Calculated properties

## non-crystalline SiCN hydrogenated to 39 at.% H (cell formula Si₃₆N₂₂C₂₈H₅₄), reaction Si-CH3 + CH3OH → Si-OCH3 + CH4 of one molecule with one Si-CH3 bond, reaction at one 1.86 Å bond selected for a low product state, where the attacked Si has 1 H, 2 N and 1 C ligands and the departing C binds 3 H and 1 Si at 105°, 107° and 120° to that bond
rev-vdW-DF2 on r²SCAN+rVV10 geometries results
remark: not checked against measurements; the glass is a bond-switching model
initial-state energy (molecule next to the bond) referenced to the free gas and the bare glass: -0.32 eV

## adsorbed Cl atom (Cl_ad) on free-standing monolayer 1T-SnSe₂
r²SCAN+rVV10 results
remark: not checked against measurements
binding energy of the free neutral atom to the sheet (positive if bound): 1.07 eV

## gaseous MoO2Cl(NH2), name: amidochlorodioxomolybdenum
ωB97X-D3(BJ) results
Hirshfeld charge of the molybdenum atom: 0.91 e
q_Hirshfeld per O atom: -0.34 e
Hirshfeld charge of the chlorine atom: -0.20 e
Hirshfeld fragment charge of the amide (NH2) ligand: -0.04 e

## wurtzite AlN with La on 16.7% of the cation sites, (0001) film at -3% biaxial strain, one quasi-random Al40La8N48 cell
r²SCAN+rVV10 results
remark: this method missed its lab check
squared thickness-mode coupling factor k_t²: 1.4 %

## clean anatase TiO₂(101) with adsorbed Cl₂, undissociated, 0.86 molecules/nm²
r²SCAN+rVV10 results
length of the shortest adsorbate-to-surface Cl-Ti bond: 2.84 Å
largest change in Cl-Cl bond length on adsorption: 0.002 Å

## gas-phase reaction Al(CH3CH(CH2)CH3)2(iPr-amd) → Al(CH3CH(CH2)CH3)(iPr-amd)(CH3) + CH3CHCH2, iPr-amd: N,N'-diisopropylacetamidinate
rev-vdW-DF2//PBE0-D3(BJ) results
remark: not checked against measurements
298 K enthalpy of reaction: 75.9 kJ/mol

## gaseous IrCl3Br, name: bromotrichloroiridium
binary-encounter-Bethe (BEB) theory on Hartree-Fock orbitals with an ωB97M-V threshold results
remark: not checked against measurements; Hartree-Fock's electronic state may differ from DFT's; a ground state's spin is unsure
Maxwell-averaged electron ionisation rate coefficient ⟨σv⟩ at Te = 2 eV: 2.4e-16 m³/s
Maxwell-averaged electron ionisation rate coefficient ⟨σv⟩ at Te = 3 eV: 2.5e-15 m³/s
Maxwell-averaged electron ionisation rate coefficient ⟨σv⟩ at Te = 5 eV: 1.9e-14 m³/s
Maxwell-averaged electron ionisation rate coefficient ⟨σv⟩ at Te = 10 eV: 1.1e-13 m³/s

## O atom transfer from adsorbed MoO₂Cl₂ to the Si-terminated Mo₃Si(110) surface, leaving MoOCl₂*
r²SCAN+rVV10//rev-vdW-DF2 results
remark: the same calculation in rev-vdW-DF2 missed its lab check; it probably has a faster way to split
energy barrier for the surface reaction from the adsorbed initial state: 0.72 eV
Ea,app (from the gas-phase reactant): -2.47 eV

## [Ru(HS)(H₂O)₅]²⁺(aq), octahedral, doublet; ligand, in any protonation state: sulfide
ωB97M-V/SMD//B3LYP-D4 with no outer waters results
IAO-derived charge on the ruthenium atom: 1.16 e
Σq_IAO over the HS ligand: -0.21 e
mean net charge per inner-sphere water molecule in the intrinsic atomic orbital basis: 0.21 e
IAO charge on the most positive H: 0.450 e
spin population ρs(Ru): 0.78

## 2H-WSe₂, interstitial H
r²SCAN+rVV10 with HSE06 band edges results
remark: not checked against measurements
charge-state transition level (0/+1) referenced to the VBM: 1.17 eV
charge-state transition level (0/+1) under the CBM: 0.33 eV

## hydroxylated monoclinic HfO2(-111), with 2.3 terminal OH and 2.3 bridging OH per nm², band of the antisymmetric C-F stretch of CF bonded to C and two F (mixed with the skeletal bend at C bonded to C and three F; the lower in wavenumber of 2 such; one mode per cell) at the reacting site after the step OH* + CF3COOH → O2CCF3* + H2O, 1.3 nm² cell
rev-vdW-DF2 results
remark: not checked against measurements; the product may have lower forms
infrared intensity I⊥ (per cell, field perpendicular to the surface plane): 3.8 km/mol

## reaction star-C4* → CCC* + C* on Al-terminated γ-TiAl(110), star-C4: three bare carbon atoms around a fourth
harmonic transition-state theory on rev-vdW-DF2 results
remark: this method missed its lab check on barriers
log10 of the forward rate constant in s⁻¹ at 200 °C: 1.9
log10 of the forward rate constant in s⁻¹ at 300 °C: 3.9
log10 of the forward rate constant in s⁻¹ at 400 °C: 5.3
log10 of the reverse reaction rate per site in s⁻¹ at unit coverages and 300 °C: -0.4

## AlN(0001) fully covered by NH₂ and NH₃ in a 3:1 ratio, one per top Al site, reaction N-H* + HfCp2Cl2 → N-Hf(C5H5)2Cl* + HCl (HfCp2Cl2 = dichlorobis(cyclopentadienyl)hafnium), 1.00 nm² periodic slab, gas held at 10 Pa
transition-state theory on HSE06-D3(BJ)//r²SCAN+rVV10 results
remark: r2SCAN+rVV10 missed its lab check on sticking probabilities; a higher saddle may lie on the way; an upper limit; crowded by its periodic images; the polar slab has an unscreened field
log10 of the net rate per site in s⁻¹ at 150 °C, ignoring competing reactions: -13.1
log10 of the net rate per site in s⁻¹ at 250 °C, ignoring competing reactions: -10.7
log10 of the net rate per site in s⁻¹ at 350 °C, ignoring competing reactions: -9.1
log10 of the net rate per site in s⁻¹ at 450 °C, ignoring competing reactions: -8.0

## adsorbed layer of 1,3-C6H8 on Ru(101̄5), 1.35 nm² cell, chd: 1,3-cyclohexadiene
rev-vdW-DF2 results
remark: not checked against measurements; a forced packing, past saturation
average E_ads at 3.7 adsorbates/nm², negative for exothermic adsorption: -1.77 eV

## tetragonal (P42/nmc) Hf0.5Zr0.5O2 with Al on 6.25% of the cation sites and compensating vacancies on 1.56% of the O sites, clamped to the polar phase's (001) plane at 0% biaxial strain, in its own lowest orientation, one quasi-random Hf15Zr15Al2O63 cell
r²SCAN+rVV10 results
remark: the tetragonal cell is distorted, and is tetragonal only on average; the atoms moved further after the cell was relaxed, which leaves some stress
average volume per cation: 33.21 Å^3
mean biaxial stress (tension positive): -0.4 GPa

## one Xe atom on free-standing monolayer h-BN with a ten-atom hole (two fused rings) whose 8 rim atoms each carry one H, the relaxed defect's two sides differ, and one is called the upper, in its physisorption well on the upper side
HSE06-D3(BJ) on r²SCAN+rVV10 geometries results
theoretical band gap at Γ for a periodic sheet of 94 atoms: 5.63 eV

## MoSi₂ (space group I4/mmm), suspended (001)-oriented film, 0.78 nm in thickness,, 6 atomic layers thick, terminated on each side by Si 1.29 Å above the next Mo plane before relaxation, ordered top-side N adsorption at 9.7×10¹⁴ atoms/cm², [110] transport at 300 K
PBEsol on rescaled r²SCAN geometries results
remark: not checked against measurements; for the clean film: very sensitive to the Fermi level
ballistic conductance relative to the clean film along the same crystal direction: 1.51

## a vacancy of Si in free-standing monolayer WSi2N4
r²SCAN+rVV10 results
remark: depends on the cell's size; not checked against measurements
formation energy when neutral (from diamond-structure Si): 9.39 eV

## reaction 1/2 Mo(s) + HI(g) → 1/2 MoI2(s) + 1/2 H2(g)
optB88-vdW//rev-vdW-DF2 results
remark: not checked against measurements
electronic energy of reaction: -1.03 eV
reaction free energy at 200 °C with each gas at 1 bar: -0.55 eV
reaction free energy at 300 °C with each gas at 1 bar: -0.46 eV
reaction free energy at 400 °C with each gas at 1 bar: -0.37 eV

## *SiH₃N(C(CH₃)(NCH₃))(CH₃) → *SiH₂N(C(CH₃)(NCH₃))(CH₃) + *H over Co(0001)
harmonic transition-state theory on r²SCAN+rVV10//rev-vdW-DF2 results
remark: the same calculation in rev-vdW-DF2 missed its lab check on barriers; it probably has a faster way to split; only an estimate, as no saddle converged; a reactant or product has no intact minimum
log10 of the reverse reaction rate per site in s⁻¹ at unit coverages and 300 °C: -9.9

## OH-terminated amorphous Al₂O₃ (7.2 OH nm⁻²), C atom (bonded to 3 H and C; one of 2 alike) of intact adsorbed SiH3(NEt2), adsorption density 0.90 nm⁻²
PBEsol ΔSCF on r²SCAN+rVV10 geometries results
remark: not checked against measurements; one small patch, and a learned potential made the glass; the surface is metastable, as it has a lower form
core-level C 1s binding-energy shift (relative to C bonded to 3 H and C in gaseous SiH3(NEt2)): -0.38 eV

## splitting of cyclo[CH₂CH₂CH₂CH₂CH₂] into cyclo[CH₂CH₂CH₂CH₂CH] and atomic hydrogen on silicon-terminated IrSi(011) (all species adsorbed, axes b < a < c)
harmonic transition-state theory on r²SCAN+rVV10//rev-vdW-DF2 results
remark: the same calculation in rev-vdW-DF2 missed its lab check on barriers
log10 of the forward rate constant in s⁻¹ at 200 °C: 4.5
log10 of the forward rate constant in s⁻¹ at 300 °C: 5.8
log10 of the forward rate constant in s⁻¹ at 400 °C: 6.7
log10 of the reverse reaction rate per site in s⁻¹ at unit coverages and 300 °C: -0.1
log10 of the fraction of gas-phase collisions with the surface that lead to reaction at 300 °C: -5.5

## 4H-SiC(0001) slab with one OH adsorbed on each top-layer Si atom, etch step (*C)3Si(OH) + HF(g) + H2O(g) → (*C)3SiF + H2O(g) + H2O(g) (HF replacing OH, with H2O as the proton's relay), simulation cell of 0.98 nm²
HSE06-D3(BJ)//r²SCAN+rVV10 with a CCSD(T) cluster correction results
remark: r2SCAN+rVV10 missed its lab check on barriers; on the hexagonally stacked one of this polytype's two terraces
reaction barrier measured from the adsorbed initial state: 1.70 eV
transition-state energy minus the sum of the isolated reactant energies: 0.83 eV
reverse barrier height measured from the adsorbed product state: 1.93 eV

## COH(ads) → CO(ads) + H(ads) on CoSi₂(110) with mixed Co/Si termination
RPBE//rev-vdW-DF2 results
remark: not checked against measurements
ΔE of reaction with adsorbates at infinite separation: -1.36 eV

## amorphous InGaZnO_x (In/Ga/Zn molar ratio 10/1/1), 6 Ga atoms, quenched sample no. 2, free of defects
r2SCAN meta-GGA results
remark: not checked against measurements; a learned potential made the glass
initial-state ΔBE(Ga 1s), avg. of the 3 atoms bonded to 4 O vs. avg. of all Ga: 0.07 eV
initial-state ΔBE(Ga 1s), avg. of the 3 atoms bonded to 5 O vs. avg. of all Ga: -0.07 eV

## GaN(0001), with three Cl for every four top Ga atoms, etch step *GaCl2 + HF(g) → *GaCl2-F + H (on 1 N) (HF splitting its H-F bond), surface area of 1.05 nm² per cell
r²SCAN+rVV10 results
remark: not checked against measurements; a barrierless path may exist; a higher saddle may lie on the way; other bonds change too; the polar slab has an unscreened field; the product isn't quite the equation's; the saddle covers only a later part of the step; the saddle covers only part of the step
reverse activation barrier, Ea,rev: 0.57 eV

## Cu₂O(100) with 5.6 bridging OH/nm² (model of native copper oxide), reaction [C6H6N]* + MoCl5 → Cl* + [C6H6N]MoCl4 at a full inhibitor layer of aniline (bound by aniline + OH* → C6H6N* + H2O; 4.2 per nm²), 1.43 nm² periodic slab, gas held at 10 Pa
transition-state theory on HSE06-D3(BJ)//r²SCAN+rVV10 results
remark: not checked against measurements; a surface atom is drawn up, over an unknown barrier; from a constrained structure, not a true saddle; in the adsorbed product the ligand only bridges to the surface; its electronic state is in doubt; other bonds change too; with estimated vibrations
log10 of the reverse rate constant in s⁻¹ at 400 °C: 5.9

## aqueous conversion of [In(CH3N5)(OH)2(H2O)3]⁺ (distorted octahedral, singlet, ligand bound by 1 ring N, protonated at ring N) to [In(CH2N5)(OH)(H2O)5]⁺ (pentagonal bipyramidal, singlet, ligand bound by 1 ring N), balanced by liquid water; ligand, in any protonation state: 5-aminotetrazolate
PBE0-D3(BJ)/SMD//B3LYP-D4 with no outer waters results
remark: not checked against measurements
ΔG° at 25 °C: 18.4 kJ/mol

## amorphous SiO₂ surface with an OH density of 4.1 nm⁻², reaction O-Si(nPr)(OMe)2* + H2O → O-Si(nPr)(OH)(OMe)* + MeOH (co-reactant's ligand exchange; following O-H* + Si(nPr)(OMe)3 → O-Si(nPr)(OMe)2* + MeOH; the grafted Si is bonded to one O of the surface), A = 1.45 nm² per surface cell
r²SCAN+rVV10 results
remark: one patch of a glass that a learned potential made
lower bound on ν_imag at the transition state: 375 cm^-1

## PtSi (space group Pnma), unsupported Ø 0.64 nm nanowire with [100] axial orientation, made, 12-atom Pt₆Si₆ repeat unit
RPBE on rescaled r²SCAN geometries results
remark: partly reconstructed from the ideal cut
Fermi-level density of states D(EF) after broadening (EF lying in the energy gap): 0.0083 states/(eV atom)

## Ir monomer on bare InP(110), reacted surface configurations included
rev-vdW-DF2 results
remark: the same calculation in r2SCAN+rVV10 missed its lab check; an atom lies within the surface; it reacts with the surface, and a lower structure may well be missing
energy released on adsorbing a free atom from vacuum (positive if exothermic): 5.53 eV

## CoAl/Al₀.₆₇Sc₀.₃₃N/CoAl stack in short circuit ((0001)-oriented wurtzite film, Co-terminated (001) electrodes), single-domain ordered alloy film of 8 cation planes, less abundant cation in zigzag chains, atomically sharp contacts to CsCl-type CoAl strained to the film
LDA on r²SCAN+rVV10 geometries results
remark: not checked against measurements; sensitive to spin; a band edge may be pinned at the Fermi level
out-of-plane E-field in the film (negative if depolarizing): -6.0 MV/cm